DFT results

When the (10-12)[1-210] symmetric tilt grain boundary in hcp Ru (pulled along its normal at 0 K with the lateral lattice held, 32-site bicrystal 2.7 Å across at its narrowest with boundaries 13 Å apart, 450 eV cutoff, strain counted from the clean bicrystal's length) is calculated with r2SCAN, the distance between the Ru-Ru neighbours that the load stretches most (at 0% strain) is 2.94 Å and the maximum void radius under 0% tensile strain, atomic radii not subtracted is 1.9 Å. When ruthenium monoaluminide [#221] (uniaxial tension along [100] superimposed on a constant hydrostatic tensile stress of 2 GPa, other stress components relaxed, stress and strain relative to the hydrostatic state) is calculated with r2SCAN, the bond length d of the most stretched Ru–Ru pair at a tensile strain of 12.5% is 3.364 Å, the bond length d of the most stretched Ru–Ru pair at a tensile strain of 15% is 3.439 Å, the bond length d of the most stretched Ru–Ru pair at a tensile strain of 16.4% is 3.482 Å, the bond length d of the most stretched Ru–Ru pair at a tensile strain of 17.5% is 3.513 Å, the bond length d of the most stretched Ru–Ru pair at a tensile strain of 18.1% is 3.532 Å and the bond length d of the most stretched Ru–Ru pair at a tensile strain of 18.8% is 3.551 Å.